Calculated properties

According to PET-MAD-S 1.6 (machine-learned potential), SnGe2O6 (#15) (under biaxial strain of -0.5% in the (001) plane) has a lowest optical phonon at the zone centre (negative if imaginary) of 90.13 cm⁻¹.

At the SevenNet-l3i5 (machine-learned potential) level, Ta3NbAl4 (I4/mmm) shows a lowest optical phonon at the zone centre (negative if imaginary) of 82.87 cm⁻¹.

At the PBE+D3(BJ) level, AgLaO2 (#166) shows a lowest optical phonon at the zone centre (negative if imaginary) of 79.54 cm⁻¹.

At the MACE-MPA-0 (machine-learned potential) level, AlGaIn2Se6 (#8) shows a lowest optical phonon at the zone centre (negative if imaginary) of 35.04 cm⁻¹.

According to DFT (PBEsol), AlGa7As8 (#115) has a lowest optical phonon at the zone centre (negative if imaginary) of 42.13 cm⁻¹.

According to GFN1-xTB (tight binding), a nanosheet of MoWSe4 (in-plane uniaxial ε = -0.75%, ⊥ shortest lattice translation) has a lowest optical phonon at the zone centre (negative if imaginary) of 88.42 cm⁻¹.

According to SevenNet-l3i5 (machine-learned potential), TaScSn2O6 (#225) has a lowest optical phonon at the zone centre (negative if imaginary) of -174.6 cm⁻¹.

According to DFT (PBE), cadmium telluride (CdTe) (uniaxial strain ε = -0.5% along [001]) has a lowest optical phonon at the zone centre (negative if imaginary) of 144.1 cm⁻¹.

According to PET-OMat-S (machine-learned potential), TiCoRuSi6 (#107) has a lowest optical phonon at the zone centre (negative if imaginary) of 133.1 cm⁻¹.

According to DFT (PBEsol), Sc2AlGaN4 (Cm) has a lowest optical phonon at the zone centre (negative if imaginary) of 133.9 cm⁻¹ and a mean electronic relative permittivity of 8.689.

According to Stillinger-Weber (force field), Hg2Cd4S5Te (#156) has a lowest optical phonon at the zone centre (negative if imaginary) of 30.32 cm⁻¹.

At the DFT (PBE) level, Si (Ia-3) (-1.5% biaxial strain in the (001) plane) shows a lowest optical phonon at the zone centre (negative if imaginary) of 153.4 cm⁻¹.